First-principles data

When Ti2HfSi3C6 [P31m] is calculated with DFT (PBE), the lattice parameter along the a axis is 5.695 angstrom, the c is 5.232 angstrom, the volumetric mass density is 4.865 g/cm^3 and the average nearest-neighbor distance ⟨dNN⟩ is 1.936 angstrom.